[r²SCAN+rVV10] amorphous InGaZnO4 with 6.9 OH per nm², band of the O-H stretch of hydrogen-bonded OH bonded to Ga and In (the lower in wavenumber of 2 such; one mode per cell) at the reacting site after the step O-H* + O-WF5* → (O)2WF4* + HF (earlier: WF6 binds at O-H and loses F as HF), 1.2 nm² cell (remark: such values missed their lab check in r2SCAN+rVV10; one small patch, and a learned potential made the glass; the product may have lower forms; rough for a hydrogen-bonded group): anharmonic wavenumber (Morse estimate) = 2886 cm-1
[r²SCAN+rVV10] α-cristobalite SiO2(101) with 4.9 single silanols per nm², band of the O-H stretch of hydrogen-bonded OH bonded to Si (one mode per cell) at the reacting site before the step Hf-O-H* + SiMe3(NMe2) → Hf-O-SiMe3* + HNMe2 (earlier: HfCl4 binds at O-H and loses Cl as HCl, then H2O replaces the grafted group's Cl with OH, releasing HCl (three times)), 1.6 nm² cell (remark: such values missed their lab check in r2SCAN+rVV10; rough for a hydrogen-bonded group): anharmonic wavenumber (Morse estimate) = 3067 cm-1
[r²SCAN+rVV10] β-Si3N4(0001) with 6.0 NH2 and 6.0 NH per nm², band of the symmetric N-H stretch of hydrogen-bonded NH2 bonded to Ru and Si (one mode per cell) at the reacting site after the step Ru(dmbd)(CO)3 → Ru(dmbd)(CO)2* + CO (dmbd = 2,3-dimethylbutadiene), 1.5 nm² cell (remark: such values missed their lab check in r2SCAN+rVV10; the product may have lower forms; rough for a hydrogen-bonded group): anharmonic wavenumber (Morse estimate) = 3208 cm-1
[r²SCAN+rVV10] La2O3(0001) (hexagonal, hydroxylated, 10.0 OH/nm²), band of the O-H stretch of weakly hydrogen-bonded OH bonded to three La (the higher in wavenumber of 2 such; 2 modes per cell) at the reacting site before the step O-H* + HfCl4 → O-HfCl3* + HCl, 1.2 nm² surface cell (remark: such values missed their lab check in r2SCAN+rVV10; one of several forms of this termination; rough for a hydrogen-bonded group): anharmonic wavenumber (Morse estimate) = 3591 cm-1
[r²SCAN+rVV10] hydroxyl-covered (0001) face of alpha-Al2O3 with 15.3 bridged OH groups/nm², band of the O-H stretch of weakly hydrogen-bonded OH bonded to two Al (the lower in wavenumber of 2 such; one mode per cell) at the reacting site after the step O-SiMe3* + Al2Me6 → O-Al2Me5* + SiMe4 (earlier: SiMe3(NMe2) binds at O-H and loses NMe2 as HNMe2), 1.4 nm² surface cell (remark: such values missed their lab check in r2SCAN+rVV10; the product may have lower forms; rough for a hydrogen-bonded group): anharmonic wavenumber (Morse estimate) = 3590 cm-1